In4Cu4BiSb3 (P-43m) | BEEF-vdW (remark: doubtful: it includes the strain energy of another functional's geometry) | energy of mixing from InCuSb and InCuBi in the F-43m structure 1.018 meV/atom